Calculations on MgAl2SnO6 [R32] (at 12 GPa) with LDA yield an effective mass of electrons of 0.36 m_0.
With SCAN, we obtain for WSe3 [No. 113] an effective mass of electrons of 1.68 m_0.
Calculations on ZrS2 [No. 14] (+1.5% uniaxial strain along [001]) with GFN1-xTB (tight binding) (remark: doubtful) yield an effective mass of electrons of 3.54 m_0.
With LDA, we obtain for Mo2SeS3 [P3m1] an effective mass of electrons of 0.53 m_0.
Calculations on In2GeSiO7 [No. 8] (+1.2% biaxial strain in the (001) plane) with PBE+D3 yield an effective mass of electrons of 0.29 m_0.
Calculations on Pb2ZrSnO6 [No. 99] with mBJ yield an effective mass of electrons of 0.39 m_0.
With PBEsol, we obtain for ScYAl2O6 [No. 164] (-0.8% biaxial strain in the (11-20) plane) an effective mass of electrons of 0.43 m_0.
Calculations on SrPbTi2O6 [No. 123] (-1% biaxial strain in the (001) plane) with r²SCAN+rVV10 (remark: doubtful) yield an effective mass of electrons of 0.65 m_0.
Calculations on Al2PAs [No. 160] with PBE+D3 yield an effective mass of electrons of 0.32 m_0.
With PBEsol, we obtain for K2WO4 [No. 12] (+0.8% biaxial strain in the (001) plane) an effective mass of electrons of 0.58 m_0.
Calculations on SnGeSi2O8 [Pmmm] (+1.5% shear strain between [100] and [001]) with PBE yield an effective mass of electrons of 0.28 m_0.
Calculations on WMoO6 [No. 103] (+1% biaxial strain in the (110) plane) with PBEsol (remark: doubtful) yield an effective mass of electrons of 0.24 m_0.